First-principles data

r²SCAN shifted to the HSE06 gap predicts that Y$_2$Cu$_2$O$_2$TeSe (No. 99) has a calculated onset above band gap of 0.19 eV, an onset of direct absorption at 10 per μm of 3.36 eV, a direct absorption at 589 nm of 0.57 per μm and an efficiency of an ideal solar cell 0.5 μm thick by direct absorption of 16.5 %.